{"compound": "C adsorbed on Al-terminated RuAl(100)", "system": "1.4 C/nm², most stable site", "method": "RPBE on rescaled rev-vdW-DF2 geometries", "remark": "the same calculation in rev-vdW-DF2 missed its lab check on pure metals", "C adsorption energy relative to gas-phase CH4 − 2 H2 (negative = exothermic) [eV]": 2.81}
{"compound": "a-Si3N4 surface bearing 4.3 NH2 groups and 4.3 NH groups per nm²", "system": "reaction RuO4 → RuO4* (in which the surface's Si-N bond parts), 1.16 nm² periodic slab model", "method": "rev-vdW-DF2//r²SCAN+rVV10", "remark": "r2SCAN+rVV10 missed its lab check on barriers; an electron probably moves on adsorption; an unconfirmed saddle; its edge-sharing tetrahedra may be unusually reactive; its electronic state is in doubt; one patch of a glass that a learned potential made; the slab has a lower form", "activation energy from the adsorbed state [eV]": 1.03}
{"compound": "amorphous multicomponent oxide with In, Ga and Zn cations in a mole ratio of 10:1:1", "system": "O atom (neighbours In at 2.19 Å (which has 6 O), In at 2.20 Å (5 O), In at 2.25 Å (6 O)), pristine structure from quench run 4, 1 eV line broadening, absolute energy scale set by the measured peak of ZnO", "method": "LAK with a full core hole on r²SCAN geometries", "remark": "not checked against measurements; a learned potential made the glass", "absolute height of the 1st of 2 peaks in the oxygen K-edge absorption spectrum [Mb]": 1.35, "O K-edge XAS peak cross-section (peak 2 of 2) [Mb]": 0.60}
{"compound": "a single Cu adatom on Cu(100) with Mg in a quarter of its top layer", "method": "r²SCAN+rVV10", "remark": "the added element's arrangement is assumed", "nearest Cu neighbor distance in the transition-state geometry of the most favorable hop [Å]": 2.22, "saddle-point height over the outermost atom of the clean surface, lowest-energy hopping path [Å]": 1.58, "atoms-in-molecules (AIM) charge at the saddle point of the minimum-barrier hop [e]": -0.40, "Hirshfeld spin moment (absolute value) of the diffusing adatom at the top of the lowest hopping barrier [μB]": 0.00}
{"compound": "SnI⁺ formation from gas-phase SnBrI (e⁻ + SnBrI → SnI⁺ + Br + 2e⁻)", "method": "PBE0-D3(BJ)//ωB97X-D3(BJ)", "remark": "not checked against measurements", "Eth (thermochemical, 0 K) [eV]": 10.32}
{"compound": "interstitial H near the interface of Al2O3 on GaN(0001)", "system": "0.8 Å into the GaN from interface 2, the N face, (000-1), of GaN against Al2O3, bonded to 1 N at charge +1, bonded to 3 Al at charge -1", "method": "HSE06 hybrid DFT", "remark": "one site in one model; shallow levels aren't counted; its depth differs with its charge", "preferred charge state in the p-type limit (Fermi level at the GaN VBM) [e]": 1, "thermodynamically stable charge state at EF = E_CBM in GaN [e]": -1}
{"compound": "isolated neutral Mn–Tc atom pair", "system": "pair energy minus the sum of the isolated-atom energies, lowest state found", "method": "scalar-relativistic r²SCAN", "remark": "not checked against measurements; r2SCAN's free Tc atom has a configuration that isn't the lowest in CCSD(T)", "pair interaction energy at an interatomic distance of 1.5 Å [eV]": 3.483, "pair interaction energy at an interatomic distance of 1.6 Å [eV]": 1.113, "pair interaction energy at an interatomic distance of 1.8 Å [eV]": -0.271, "pair interaction energy at an interatomic distance of 2 Å [eV]": -1.125}
{"compound": "2H-AlN", "system": "H_i–Zn_Al complex, charge 0, atom: N with 3 Al at 1.85 to 1.88 Å and 1 Zn at 1.94 Å, 1.9 Å from the defect", "method": "r2SCAN meta-GGA", "ground-state partial charge on nitrogen from Bader analysis [e]": -2.21, "change in N Bader charge relative to the perfect crystal [e]": 0.20}
{"compound": "4H-SiC", "space_group": "P63mc", "system": "O on C's site next to O on C's site, 4H polytype, charge +1, spin 1/2, on the hexagonal site of C and the hexagonal site of C, about C1 symmetry, nucleus: O with 2 Si at 1.68 to 1.71 Å, part of the defect, 2.32 Å from the atom with the most spin", "method": "r²SCAN on HSE06 geometries", "remark": "this charge is never the stable one; in a test radical the isotropic part was over 25% off the all-electron value", "Fermi contact hyperfine coupling a_iso of ¹⁷O [MHz]": -80.2, "¹⁷O anisotropic HFCC A_aniso (A∥ = A_iso + 2A_aniso) [MHz]": -9.95}
{"compound": "gas-phase reaction GeCl3(NHMe) → GeCl3 + NHMe", "method": "PBE0-D3(BJ)", "remark": "not checked against measurements", "reaction enthalpy for bond cleavage at 298 K [kJ mol⁻¹]": 308.6, "reaction entropy ΔSr (298 K, 1 bar) [J/(mol K)]": 174}
{"compound": "vacancy of Se beside a vacancy of Se across the layer in free-standing monolayer SnSe (puckered)", "method": "r²SCAN+rVV10", "remark": "the same atoms are lower as another defect; an unsure charge correction; such values missed their lab check", "(2-/-) level relative to the valence band maximum [eV]": 1.25, "(2-/-) level's depth below the conduction band minimum [eV]": 0.14, "CTL (-1/-2) w.r.t. vacuum [eV]": -3.40}
{"compound": "diamond cubic Si", "space_group": "Fd-3m", "system": "Nb on Si's site", "method": "r²SCAN with HSE06 band edges", "most positive stable charge state [e]": 1, "minimum stable charge state [e]": -1}
{"compound": "β-Ga2O3", "space_group": "C2/m", "system": "Se on O's site, threefold (two octahedral Ga neighbors) O site, neutral, 1e20 defects/cm³", "method": "HSE06 (partly with r²SCAN force constants) + T-matrix and Boltzmann transport", "remark": "the same calculation in r2SCAN missed its lab check", "mean inverse phonon lifetime at 1.5 THz from defect-induced force-constant changes alone [ns⁻¹]": 1.1, "mean inverse phonon lifetime at 2 THz from defect-induced force-constant changes alone [ns⁻¹]": 6.2, "mean inverse phonon lifetime at 3 THz from defect-induced force-constant changes alone [ns⁻¹]": 33, "mean inverse phonon lifetime at 4 THz from defect-induced force-constant changes alone [ns⁻¹]": 90, "mean inverse phonon lifetime at 6 THz from defect-induced force-constant changes alone [ns⁻¹]": 70}
{"compound": "isolated neutral Ti–Sn atom pair", "system": "lowest-energy state found, zero impact parameter, as a function of c.m. collision energy", "method": "scalar-relativistic LDA", "remark": "not checked against measurements", "distance of closest approach at 1000 eV [Å]": 0.605, "distance of closest approach at 3000 eV [Å]": 0.4195}
{"compound": "cyclic C(CHCH3)CHCHCHCH adsorbed on Si-terminated NiSi2(111)", "method": "optB88-vdW//rev-vdW-DF2", "remark": "the same calculation in rev-vdW-DF2 missed its lab check on binding energies", "ΔG_ads (harmonic approximation, 200 °C, 10 Pa) [eV]": -0.75, "ΔG_ads (harmonic approximation, 300 °C, 10 Pa) [eV]": -0.45, "ΔG_ads (harmonic approximation, 400 °C, 10 Pa) [eV]": -0.16}
{"compound": "product complex of the gas-phase ligand exchange Cu(P(CH3)3)(acac) + AlH3 → CuH(P(CH3)3) + AlH2(acac)", "system": "singlet; acac: acetylacetonate", "method": "ωB97M-V//ωB97X-D3(BJ)", "remark": "not checked against measurements", "enthalpy relative to the separated reactants at 298 K [kJ mol⁻¹]": -211.4}
{"compound": "H_i in amorphous InGaZnO4 with a low mass density of 4.75 g/cm³", "system": "Fermi energy at EC, chemical potential set by ½H2", "method": "HISS", "remark": "a learned potential made the glass; not checked against measurements; some of its traps are shallow in r2SCAN, and may ionise in a larger cell", "root-mean-square deviation of the formation energy from its site average, charge -1 [eV]": 0.39}
{"compound": "rutile TiO2 with 1 Er for Ti and 1 Ta for Ti in 8 formula units", "system": "lowest arrangement found, stress-free, space group Cm, the ideal rutile cell's axes a ≤ b, single domain at 0 K and fixed strain", "method": "DFT-LDA", "remark": "the same calculation in r2SCAN+rVV10 missed its lab check; the cell is polar, so this may be a frozen ferroelectric's response; undoped rutile TiO2 comes out much too soft", "smallest eigenvalue of the static dielectric tensor": 90.2, "median eigenvalue of the static permittivity tensor εs": 107, "largest principal static dielectric constant": 157}
{"compound": "Pb single atom on defective free-standing 1H-WS2 monolayer with one missing W atom", "method": "rev-vdW-DF2 on r²SCAN+rVV10 geometries", "remark": "not checked against measurements; leaving the opening costs more", "barrier to cross the sheet from its landing position [eV]": 1.57}
{"compound": "polar orthorhombic (Pca21) ZrO2 with Si on 6.25% of the cation sites, with the dopants filling adjacent cation planes in turn, normal to the polar phase's c axis", "system": "stress-free, Zr30Si2O64 cell, uniform polarization reversal with oxygen crossing the cation planes, through Pbcm", "method": "r2SCAN meta-GGA", "remark": "the same calculation in r2SCAN+rVV10 missed its lab check; real films switch at far lower fields", "Ec (intrinsic, max. path slope, forward) [MV/cm]": 16.5, "backward intrinsic coercive field (maximum-slope estimate from the switching path) [MV/cm]": 16.5}
{"compound": "reaction HCl* → Cl* + H* on Si-terminated CoSi2(111) precovered with 2.0 Co(Cp) per nm²", "system": "periodic surface cell of 1.49 square nanometres", "method": "RPBE//rev-vdW-DF2", "remark": "not checked against measurements", "ΔrE for separately adsorbed species [eV]": -0.90}
{"compound": "GaMe3 adsorbed on fluorinated bixbyite In2O3(111), with 3.4 bridging F per nm²", "system": "coverage 0.56 per nm², reacted: split into GaC2H6 (on O) and CH3 (on O), 1 Ga-C bond opened", "method": "RPBE-D3//r²SCAN+rVV10", "remark": "not checked against measurements; electrons probably enter the slab's conduction band, so it's sensitive to the cell and method; other products may be lower", "adsorption energy with surface reaction, referenced to the gas-phase molecule (exothermic negative) [eV]": -1.24}
{"compound": "Al4 Ca1", "space_group": "I4/mmm", "system": "structure optimized with r2SCAN", "method": "HSE06 + Boltzmann transport with a constant relaxation time", "remark": "the same calculation in r2SCAN missed its lab check on Hall coefficients for a constant mean free path; the mean Hall coefficient's sign depends on the scattering that is assumed; so anisotropic that a polycrystal's value can lie far from the mean", "ordinary RH at 295 K (H ∥ a, low-field limit, negative if electron-like) [×10⁻¹⁰ m³/C]": 3.09, "RH (ordinary, B → 0, B ∥ c, T = 295 K, negative if electron-like) [×10⁻¹⁰ m³/C]": 0.747, "295 K ordinary Hall coeff. (low field, avg. over directions, − for electrons, + for holes) [×10⁻¹⁰ m³/C]": 2.31}
{"compound": "aqueous cleavage of the In-O bond of In(OH)2(H2O)-OSn(OH)3 (a cluster model of an oxide of In, Ga, Zn or Sn, such as IGZO or ITO) by H2O2 (keeping its O-O bond)", "system": "3 extra explicit H2O, [etchant] = 1 M, incoming ligand coordinates to the metal first", "method": "ωB97M-V/SMD//B3LYP-D4", "remark": "this method missed its lab check; includes the metal's uptake of water; the metal may hold too few waters; forms with a further bridge, which can be much lower, were left out", "electronic energy of the reactant complex relative to the isolated reactants [kJ mol⁻¹]": -147.3, "electronic energy of the first transition state (In-O bond formation) relative to the separated reactants [kJ mol⁻¹]": -137.7, "relative electronic energy of IM1 with the bond uncleaved and a new non-water group on the metal center (separated reactants as zero) [kJ mol⁻¹]": -147.2, "ΔE(TS2, 2 H transfers) relative to separated reactants [kJ mol⁻¹]": -120.7, "electronic energy of the second intermediate (bond intact, new non-water ligand on the metal) relative to separated reactants [kJ mol⁻¹]": -153.5, "electronic energy of the third transition state (In–O bond breaking) with respect to the separated reactants [kJ mol⁻¹]": -117.3}